Simulation summary

PET-MAD-S 1.6 (machine-learned potential) gives MgCd2HgSe4 (Cm) an incompressibility of 47 GPa.

PBE predicts that tetragonal NiIn2 (I4/mcm) has a mean atomic volume of 19.1 Å³/atom.

PBEsol gives tetragonal KCuMnS2(100) surface (I-4m2) (d_slab = 5.8 Å) an average nearest-neighbor distance of 2.419 Å, a separation of the film's two opposite outermost atomic planes of 4.351 Å and a smallest interatomic separation of 2.172 Å.

LDA gives monoclinic YNbO4 (P2/c) a theoretical E_gap of 3.30 eV. Experiment gives YNbO4 (C2/c) an optical gap of 4.1 eV (absorbance spectrum).